DFT (r2SCAN) run on Zr₅Si₃O (P6₃/mcm), face: (0 0 1) finished: relative area of the {0001} form in the equilibrium morphology = 3 %